Calculations on the Mn$_\text{Ga}$-As$_\text{N}$ associate in hexagonal GaN (charge -1, spin 5/2, about C3v symmetry, nucleus: Mn with 3 N at 2.05 Å and 1 As at 2.35 Å, part of the defect and with the most spin) with HSE06 hybrid DFT (remark: not checked against measurements) yield a nuclear quadrupole coupling constant of ⁵⁵Mn of 37.9 MHz and an EFG asymmetry parameter η of 0.00.
With r2SCAN on HSE06 geometries, we obtain for a Mn$_\text{Al}$ center in w-AlN (charge +1, spin 3/2, about Cs symmetry, nucleus: Mn with 4 N at 1.87 to 1.90 Å, part of the defect and with the most spin) (remark: not checked against measurements) a nuclear quadrupole coupling constant of ⁵⁵Mn of 68.9 MHz.
With r2SCAN on HSE06 geometries, we obtain for a Mn$_\text{Ti}$ center in tetragonal TiSrO$_3$ (I4/mcm) (charge 0, spin 3/2, about C1 symmetry, nucleus: Mn with 6 O at 1.86 to 1.96 Å, part of the defect and with the most spin) (remark: not checked against measurements; some of the distortion may be the host's own; its structure isn't quite that of the measured centre) a nuclear quadrupole coupling constant of ⁵⁵Mn of 0.94 MHz.